Simulation summary

## amorphous Zr53Ta35Y12 oxide
r2SCAN+rVV10 results
remark: a learned potential made the glass; this method failed its lab check; its conductivities tend to be low
κAF at 300 K: 0.861 W/(m·K)
coefficient of thermal diffusivity at 300 K: 0.361 mm²/s

## amorphous aluminum boron yttrium oxide (Al0.56B0.22Y0.22O1.5)
r2SCAN+rVV10 results
remark: a learned potential made the glass
mean Born charge of Al: 2.76 e
mean Born charge of B: 2.20 e
mean Born charge of O: -1.89 e
mean Born charge of Y: 3.63 e